First-principles data

Calculations on tetragonal Cl5 Fr2 Sb1 in I4mm with HSE06 hybrid DFT yield a calculated minimum direct band gap of 4.35 eV, a calculated E$_{g}$ (with SOC) of 3.92 eV and a calculated minimum vertical band gap in the presence of SOC of 4.30 eV.
Calculations on cubic Au2 Ba1 F12 in P$\bar{4}$3m with HSE06 hybrid DFT yield a calculated minimum direct band gap of 3.58 eV, a calculated E$_{g}$ (with SOC) of 3.40 eV and a calculated minimum vertical band gap in the presence of SOC of 3.40 eV.
Calculations on rhombohedral F6 Na1 Rb2 Yb1 in R$\bar{3}$ with r2SCAN meta-GGA yield a calculated minimum direct band gap of 1.23 eV and a calculated E$_{g}$ (with SOC) of 0.92 eV.
Calculations on quadruple perovskite HoCu3Fe4O12 with HSE06 hybrid DFT (remark: 4f levels left out) yield a calculated minimum direct band gap of 2.05 eV.
Calculations on Tl2PbMnO6 in R3 with HSE06 hybrid DFT yield a calculated minimum direct band gap of 1.57 eV and a calculated E$_{g}$ (with SOC) of 1.42 eV.
With HSE06 hybrid DFT, we obtain for orthorhombic In1 La2 O7 Sb1 in Imma a calculated minimum direct band gap of 3.83 eV, a calculated E$_{g}$ (with SOC) of 3.83 eV and a calculated minimum vertical band gap in the presence of SOC of 3.83 eV.
With HSE06 hybrid DFT, we obtain for WSCl4 in P-1 a calculated minimum direct band gap of 2.76 eV and a calculated E$_{g}$ (with SOC) of 2.73 eV.
With HSE06 hybrid DFT, we obtain for tetragonal Ba1 O5 Pt1 Sm2 in P4/mbm (remark: 4f levels left out) a calculated minimum direct band gap of 4.01 eV, a calculated E$_{g}$ (with SOC) of 3.75 eV and a calculated minimum vertical band gap in the presence of SOC of 3.86 eV.
Calculations on orthorhombic Cs4 Ge1 Pb1 Zn2 in Amm2 with HSE06 hybrid DFT yield a calculated minimum direct band gap of 0.72 eV, a calculated E$_{g}$ (with SOC) of 0.68 eV and a calculated minimum vertical band gap in the presence of SOC of 0.68 eV.
With HSE06 hybrid DFT, we obtain for monoclinic Bi1 Se6 Tl3 Y2 in C2/m a calculated minimum direct band gap of 2.05 eV, a calculated E$_{g}$ (with SOC) of 0.72 eV and a calculated minimum vertical band gap in the presence of SOC of 1.46 eV.
Calculations on Cs2Li2CdF6 in C2/m with HSE06 hybrid DFT yield a calculated minimum direct band gap of 7.25 eV and a calculated E$_{g}$ (with SOC) of 7.24 eV.
With HSE06 hybrid DFT, we obtain for Ca$_{3}$Ti$_{2}$Si$_{3}$O$_{12}$ garnet a calculated minimum direct band gap of 3.12 eV.
Calculations on tetragonal Be1 Cd4 Te5 in I$\bar{4}$ with GW (G0W0 from r2SCAN) yield a calculated minimum direct band gap of 2.23 eV, a quasi-particle pole strength at the valence band top of 0.78, a quasi-particle pole strength at the conduction band bottom of 0.80, a calculated E$_{g}$ (with SOC) of 1.96 eV and a calculated minimum vertical band gap in the presence of SOC of 1.96 eV.
With HSE06 hybrid DFT, we obtain for SrNiSi2O6 in C2/c a calculated minimum direct band gap of 5.83 eV.
With HSE06 hybrid DFT, we obtain for Tl2MnSnTe4 in I-42m a calculated minimum direct band gap of 0.94 eV and a calculated E$_{g}$ (with SOC) of 0.79 eV.
With HSE06 hybrid DFT, we obtain for Ruddlesden-Popper Sr$_{2}$MnO$_{4}$ a calculated minimum direct band gap of 2.36 eV.
Calculations on monoclinic C$_{2}$H$_{3}$MnN$_{9}$O in P2$_{1}$/c with HSE06 hybrid DFT yield a calculated minimum direct band gap of 4.49 eV.
Calculations on monoclinic B1 Ba1 Se4 Y1 in P2$_{1}$/m with HSE06 hybrid DFT yield a calculated minimum direct band gap of 2.43 eV and a calculated E$_{g}$ (with SOC) of 2.07 eV.
Calculations on KLiHg2F8 in P-1 with r2SCAN meta-GGA yield a calculated minimum direct band gap of 1.00 eV and a calculated E$_{g}$ (with SOC) of 0.96 eV.
With HSE06 hybrid DFT, we obtain for trigonal Cd2 Na14 O9 in P$\bar{3}$ a calculated minimum direct band gap of 2.89 eV and a calculated E$_{g}$ (with SOC) of 2.89 eV.
Calculations on triclinic Li$_{3}$VO$_{4}$·8H$_{2}$O in P1 with GW (G0W0 from r2SCAN) yield a calculated minimum direct band gap of 7.30 eV, a quasi-particle pole strength at the valence band top of 0.77 and a quasi-particle pole strength at the conduction band bottom of 0.76.
With HSE06 hybrid DFT, we obtain for triclinic C1 Gd2 Ge1 O7 in P$\bar{1}$ a calculated minimum direct band gap of 6.13 eV.
With HSE06 hybrid DFT, we obtain for Y2Ag2Te3Se in Cm a calculated minimum direct band gap of 1.30 eV, a calculated E$_{g}$ (with SOC) of 1.23 eV and a calculated minimum vertical band gap in the presence of SOC of 1.23 eV.
With HSE06 hybrid DFT, we obtain for monoclinic As6 Ca3 Ce2 Ti1 in C2/m a calculated minimum direct band gap of 1.02 eV and a calculated E$_{g}$ (with SOC) of 0.51 eV.